GFN1-xTB (tight binding) gives triclinic Al2Ga3InP2As4 in P1, triclinic ([100] axis strained by +2%, remaining dimensions unchanged) an energy relative to the unstrained cell of 3.065 meV/atom and a uniaxial stress, positive in tension of 2.115 GPa.

PET-MAD-S 1.6 (machine-learned potential) gives orthorhombic WTiSi4 in Amm2, orthorhombic ([100] axis strained uniaxially by +1%) an energy relative to the unstrained cell of 0.637 meV/atom and a uniaxial stress, positive in tension of 1.389 GPa.

GFN1-xTB (tight binding) predicts that cubic BN in F-43m, cubic ((111)-plane biaxial strain: +3%, cell clamped out of plane) has an energy relative to the unstrained cell of 32.74 meV/atom and a mean in-plane stress, positive in tension of 27.72 GPa.

DFT (PBEsol) gives orthorhombic AlIn2P2Sb in Imm2, orthorhombic ([001] axis strained uniaxially by +2%) an energy relative to the unstrained cell of 1.847 meV/atom and a uniaxial stress, positive in tension of 1.147 GPa.

PET-OMat-S+D3(BJ) (machine-learned potential) gives orthorhombic AlAuSe2 in Pmn2_1, orthorhombic ([100] axis strained uniaxially by -1.2%) an energy relative to the unstrained cell of 0.754 meV/atom and a uniaxial stress, positive in tension of -0.870 GPa.

DFT (PBEsol) gives Ba2FeVO6 in Pmm2 (-3% biaxial strain in the (100) plane) (remark: doubtful) an energy relative to the unstrained cell of 10.29 meV/atom.

r2SCAN+D3(BJ)-ATM gives hexagonal HgO ([1-100] axis strained uniaxially by +0.75%) an energy relative to the unstrained cell of 0.112 meV/atom and a uniaxial stress, positive in tension of 0.284 GPa.

PET-OMat-S (machine-learned potential) gives trigonal Sn6Cu5Au in P-3m1, trigonal (biaxial ε∥ = +1.5%, (10-10) plane) an energy relative to the unstrained cell of 2.744 meV/atom and a mean in-plane stress, positive in tension of 1.362 GPa.

MACE-MPA-0 (machine-learned potential) gives Ni4SiGe3 in Pm (+3% biaxial strain in the (010) plane) an energy relative to the unstrained cell of 8.143 meV/atom and a mean in-plane stress, positive in tension of 3.280 GPa.

PET-OMat-S (machine-learned potential) predicts that tetragonal ZrHfO4 in I4_1/a, tetragonal (applied [110]–[001] shear of +3%) has an energy relative to the unstrained cell of 0.437 meV/atom and a shear stress of 0.405 GPa.

PET-OMat-S (machine-learned potential) gives orthorhombic SnNiCuAg in Pmm2, orthorhombic ([001] axis strained by +3%, remaining dimensions unchanged) an energy relative to the unstrained cell of 5.136 meV/atom and a uniaxial stress, positive in tension of 3.355 GPa.

DFT (PBE) gives rhombohedral AlScN2 in R-3m, rhombohedral ((10-10)-plane biaxial strain: +1%, cell clamped out of plane) (remark: doubtful: it includes the strain energy of another functional's geometry) an energy relative to the unstrained cell of -4.199 meV/atom.